We ran PBEsol on HSE06 geometries on Ti incorporated on the Zr sublattice adjacent to La incorporated on the Zr sublattice (TiZr–LaZr) in monoclinic ZrO2 (P21/c, no. 14) (charge -2, spin 1/2, about C1 symmetry, nucleus: Ti with 7 O at 1.92 to 2.66 Å, part of the defect and with the most spin) (remark: transition-metal guests' couplings missed their lab check; much of the isotropic part may be the PAW potential's error; the orbital term is left out, and may be large) and found that its isotropic ⁴⁷Ti hyperfine coupling a is 31.4 MHz.
We ran HSE06 hybrid DFT on a H interstitial adjacent to Ti incorporated on the Mg sublattice (H(i)–Ti(Mg)) in rock-salt MgO (charge -1, spin 1, about C3v symmetry, nucleus: Ti with 1 H at 1.69 Å and 6 O at 2.23 to 2.25 Å, part of the defect and with the most spin) (remark: transition-metal guests' couplings missed their lab check; much of the isotropic part may be the PAW potential's error; the orbital term is left out, and may be large) and found that its isotropic ⁴⁷Ti hyperfine coupling a is 39.7 MHz.
When a F interstitial adjacent to Ti incorporated on the Hf sublattice (F(i)–Ti(Hf)) in monoclinic HfO2 (P21/c, no. 14) (charge -2, spin 1/2, about C1 symmetry, nucleus: Ti with 7 O at 1.97 to 2.39 Å, part of the defect and with the most spin) is calculated with HSE06 hybrid DFT (remark: transition-metal guests' couplings missed their lab check; much of the isotropic part may be the PAW potential's error; the orbital term is left out, and may be large), the isotropic ⁴⁷Ti hyperfine coupling a is 41.6 MHz.
When Bi incorporated on the Ti sublattice (BiTi) in anatase TiO2 (I41/amd, no. 141) (charge 0, spin 1/2, about D2d symmetry, nucleus: Ti with 6 O at 1.88 to 1.99 Å, 6.19 Å from the atom with the most spin, mean of 4 alike) is calculated with PBEsol on HSE06 geometries (remark: this charge is never the stable one), the isotropic ⁴⁷Ti hyperfine coupling a is -2.30 MHz, the axial ⁴⁷Ti hyperfine coupling b (A∥ = a + 2b) is -0.25 MHz, the quadrupole coupling eQVzz/h of ⁴⁷Ti is -10.4 MHz and the net spin on the atom (in its Voronoi cell) is 0.003 electrons.
When a F interstitial adjacent to Ti incorporated on the Si sublattice (F(i)–Ti(Si)) in 4H-SiC (P63mc, no. 186) (4H polytype, charge 0, spin 1/2, on the quasi-cubic site of Si, about Cs symmetry, nucleus: Ti with 1 F at 1.87 Å, 4 C at 1.99 to 2.20 Å and 3 Si at 2.53 to 2.58 Å, part of the defect and with the most spin) is calculated with HSE06 hybrid DFT (remark: transition-metal guests' couplings missed their lab check; this charge is never the stable one; much of the isotropic part may be the PAW potential's error; the orbital term is left out, and may be large), the isotropic ⁴⁷Ti hyperfine coupling a is 29.3 MHz.